Computed values

crystal & symmetry & method & result \\
\hline
L21 ScCu$_2$In & - & DFT (r2SCAN) & (1/ρ)(dρ/dT) at 300 K 0.36 % per K; 77 K resistivity 2.5 μΩ cm; 8 nm wire resistivity at 300 K along the best of three axes 25 μΩ cm; electronic mean free path λ at T = 300 K weighted by contribution to the current 10 nm; Drude scattering time τ at 300 K 14 fs; electronic thermal conductivity from the Wiedemann–Franz law at 300 K 52 W/(m K) \\
DyRhIn$_5$ & P4/mmm, No. 123 & DFT (r2SCAN) & (1/ρ)(dρ/dT) at 300 K 0.35 % per K; 77 K resistivity 2.8 μΩ cm; 8 nm wire resistivity at 300 K along the best of three axes 29 μΩ cm; electronic mean free path λ at T = 300 K weighted by contribution to the current 13 nm; Drude scattering time τ at 300 K 14 fs; electronic thermal conductivity from the Wiedemann–Franz law at 300 K 52 W/(m K) \\
Mg$_2$Rh & I4/mmm, No. 139 & DFT (r2SCAN) & (1/ρ)(dρ/dT) at 300 K 0.37 % per K; 77 K resistivity 0.94 μΩ cm; 8 nm wire resistivity at 300 K along the best of three axes 17 μΩ cm; electronic mean free path λ at T = 300 K weighted by contribution to the current 23 nm; Drude scattering time τ at 300 K 26 fs; electronic thermal conductivity from the Wiedemann–Franz law at 300 K 120 W/(m K) \\
Ho$_2$Au$_2$In & P4/mbm, No. 127 & DFT (r2SCAN) & (1/ρ)(dρ/dT) at 300 K 0.34 % per K; 77 K resistivity 9.5 μΩ cm; 8 nm wire resistivity at 300 K along the best of three axes 30 μΩ cm; electronic mean free path λ at T = 300 K weighted by contribution to the current 4.5 nm; Drude scattering time τ at 300 K 7.0 fs; electronic thermal conductivity from the Wiedemann–Franz law at 300 K 17 W/(m K) \\
Pt$_6$Si$_5$ & P2$_1$/m, No. 11 & DFT (PBEsol) & (1/ρ)(dρ/dT) at 300 K 0.35 % per K; 77 K resistivity 8.9 μΩ cm; 8 nm wire resistivity at 300 K along the best of three axes 30 μΩ cm; electronic mean free path λ at T = 300 K weighted by contribution to the current 8.3 nm; Drude scattering time τ at 300 K 12 fs; electronic thermal conductivity from the Wiedemann–Franz law at 300 K 17 W/(m K) \\
D022 TaPd$_3$ & I4/mmm, No. 139 & PBEsol with spin–orbit coupling & (1/ρ)(dρ/dT) at 300 K 0.36 % per K; 77 K resistivity 1.6 μΩ cm; 8 nm wire resistivity at 300 K along the best of three axes 22 μΩ cm; electronic mean free path λ at T = 300 K weighted by contribution to the current 16 nm; Drude scattering time τ at 300 K 25 fs; electronic thermal conductivity from the Wiedemann–Franz law at 300 K 73 W/(m K) \\
BaAu5 & P6/mmm & PBEsol with spin–orbit coupling & (1/ρ)(dρ/dT) at 300 K 0.34 % per K; 77 K resistivity 6.5 μΩ cm; 8 nm wire resistivity at 300 K along the best of three axes 27 μΩ cm; electronic mean free path λ at T = 300 K weighted by contribution to the current 6.4 nm; Drude scattering time τ at 300 K 8.7 fs; electronic thermal conductivity from the Wiedemann–Franz law at 300 K 26 W/(m K) \\
Ca$_3$Ni$_4$Ga$_4$ & I$\bar{4}$3m, No. 217 & DFT (r2SCAN) & (1/ρ)(dρ/dT) at 300 K 0.36 % per K; 77 K resistivity 5.4 μΩ cm; electronic mean free path λ at T = 300 K weighted by contribution to the current 6.9 nm; Drude scattering time τ at 300 K 16 fs; electronic thermal conductivity from the Wiedemann–Franz law at 300 K 21 W/(m K); Drude plasma energy 2.9 eV \\
CaNiAl$_9$ & P6$_3$/mmc, No. 194 & DFT (r2SCAN) & (1/ρ)(dρ/dT) at 300 K 0.38 % per K; 77 K resistivity 2.1 μΩ cm; 8 nm wire resistivity at 300 K along the best of three axes 29 μΩ cm; electronic mean free path λ at T = 300 K weighted by contribution to the current 11 nm; Drude scattering time τ at 300 K 13 fs; electronic thermal conductivity from the Wiedemann–Franz law at 300 K 45 W/(m K) \\
CuAuSn & I4/mmm & DFT (r2SCAN) & (1/ρ)(dρ/dT) at 300 K 0.34 % per K; 77 K resistivity 2.4 μΩ cm; 8 nm wire resistivity at 300 K along the best of three axes 21 μΩ cm; electronic mean free path λ at T = 300 K weighted by contribution to the current 11 nm; Drude scattering time τ at 300 K 8.4 fs; electronic thermal conductivity from the Wiedemann–Franz law at 300 K 68 W/(m K) \\
SrCu$_2$Sn$_2$ & C2/m, No. 12 & DFT (r2SCAN) & (1/ρ)(dρ/dT) at 300 K 0.35 % per K; 77 K resistivity 3.8 μΩ cm; 8 nm wire resistivity at 300 K along the best of three axes 28 μΩ cm; electronic mean free path λ at T = 300 K weighted by contribution to the current 8.8 nm; Drude scattering time τ at 300 K 10 fs; electronic thermal conductivity from the Wiedemann–Franz law at 300 K 38 W/(m K) \\
NbNi6Al & P4/mmm & DFT (r2SCAN) & (1/ρ)(dρ/dT) at 300 K 0.38 % per K; 77 K resistivity 2.1 μΩ cm; 8 nm wire resistivity at 300 K along the best of three axes 49 μΩ cm; electronic mean free path λ at T = 300 K weighted by contribution to the current 28 nm; Drude scattering time τ at 300 K 58 fs; electronic thermal conductivity from the Wiedemann–Franz law at 300 K 43 W/(m K) \\
Ti$_5$C$_4$O & R$\bar{3}$m, No. 166 & DFT (r2SCAN) & (1/ρ)(dρ/dT) at 300 K 0.45 % per K; 77 K resistivity 5.1 μΩ cm; 8 nm wire resistivity at 300 K along the best of three axes 68 μΩ cm; electronic mean free path λ at T = 300 K weighted by contribution to the current 2.0 nm; Drude scattering time τ at 300 K 4.5 fs; electronic thermal conductivity from the Wiedemann–Franz law at 300 K 9.9 W/(m K) \\
BaNi2Si2 & Cmcm & DFT (r2SCAN) & (1/ρ)(dρ/dT) at 300 K 0.38 % per K; 77 K resistivity 3.7 μΩ cm; 8 nm wire resistivity at 300 K along the best of three axes 39 μΩ cm; electronic mean free path λ at T = 300 K weighted by contribution to the current 9.7 nm; Drude scattering time τ at 300 K 18 fs; electronic thermal conductivity from the Wiedemann–Franz law at 300 K 28 W/(m K) \\
TaIrGa & P$\bar{6}$2m, No. 189 & PBEsol with spin–orbit coupling & (1/ρ)(dρ/dT) at 300 K 0.36 % per K; 77 K resistivity 9.3 μΩ cm; 8 nm wire resistivity at 300 K along the best of three axes 40 μΩ cm; electronic mean free path λ at T = 300 K weighted by contribution to the current 4.8 nm; Drude scattering time τ at 300 K 8.8 fs; electronic thermal conductivity from the Wiedemann–Franz law at 300 K 13 W/(m K) \\
YMgAg & P-62m & DFT (r2SCAN) & (1/ρ)(dρ/dT) at 300 K 0.35 % per K; 77 K resistivity 6.6 μΩ cm; 8 nm wire resistivity at 300 K along the best of three axes 28 μΩ cm; electronic mean free path λ at T = 300 K weighted by contribution to the current 5.3 nm; Drude scattering time τ at 300 K 9.6 fs; electronic thermal conductivity from the Wiedemann–Franz law at 300 K 21 W/(m K) \\